DFT (r2SCAN) gives Sc8HfZr2 (C2/m) an average Bader charge of Sc of 0.61 e, an average Bader charge of Hf of -1.88 e and an average Bader charge of Zr of -1.49 e.